First-principles data

According to r2SCAN+U, trirutile LiFe2F6 [P42nm, No. 102] has a density-of-states mass of conduction electrons of 43 m_0, an effective density of states for electrons at room temperature of 7e+21 cm⁻³, an energy difference from the first conduction band to the next with the same spin of 0.04 eV, a density of states effective mass of holes of 30 m_0, an effective DOS Nv (T = 300 K) of 4e+21 cm⁻³ and a spacing between the uppermost valence band and the next one of like spin of 1.85 eV.
According to r²SCAN, Pd3Pt2In4 [C2/m] has a spectral width of the hyperbolic regime of 0.00 eV and a mean imaginary part of the interband dielectric function from 800 to 2500 nm of 25.
At the r2SCAN+U level, CaMnO(BO3) [Pnma, No. 62] shows a G of 62.0 GPa, a Young's modulus of 159 GPa, a Poisson ratio of 0.29, a mass per unit volume of 3.69 g/cm^3, a bulk modulus B of 116 GPa and an AU of 1.3.
According to r²SCAN, Ta2WIr [P4/mmm, No. 123] has a C11 of 410 GPa, a C12 of 215 GPa, a C13 of 210 GPa, a C33 of 402 GPa, a C44 of 109 GPa and a C66 of 151 GPa.
According to r²SCAN, Hf3NiRh2Ga3 [P-62m] has a worst-axis ρ0λ of 68.0 ×10⁻¹⁶ Ω m².
At the r²SCAN level, ordered AuSb0.5As0.5 [R-3m, No. 166] shows a density of states at the Fermi level of 0.44 per eV per atom.
At the HSE level, RbAgYBr6 [C2] shows a maximum magnitude of the atomic-sphere moment μ(Ag) of 0.33 μB and a maximum magnitude of the atomic-sphere moment μ(Br) of 0.13 μB.
At the r²SCAN level, Cm3Si2S8I [C2/c, No. 15] shows an I 5p orbital occupancy per atom of 5.3 and an I 5p-band center vs. VBM (occupied states) of -1.19 eV.